Simulation summary

BEEF-vdW gives BaCu₄Se₃ (space group Cmcm, No. 63) (biaxially strained by +1.5% in the (100) plane) a D(E) averaged from about 0.4 eV below to about 0.4 eV above E_F of 0.071 states/eV per atom.
LDA predicts that CsMnOsO6 (space group P-31m) has a D(E) averaged from about 0.4 eV below to about 0.4 eV above E_F of 0.441 states/eV per atom, a spin polarization near the Fermi level of 17.97 % and a maximum atom-resolved spin moment of 1.654 Bohr magnetons.
PBEsol predicts that CCd₃N₂Ni₉ (space group P-3m1, No. 164) has a D(E) averaged from about 0.4 eV below to about 0.4 eV above E_F of 0.738 states/eV per atom.
OFR2 gives Al₅Mo (space group R-3c, No. 167) a D(E) averaged from about 0.4 eV below to about 0.4 eV above E_F of 0.268 states/eV per atom.